Simulation summary

With DFT-HSE06, we obtain for Hf2O3(CO3) (P321) a theoretical band-gap energy of 6.3 eV.
Calculations on TiSn3O5 (P21/c) with r2SCAN+rVV10 yield a formation energy of -2.0 eV per atom.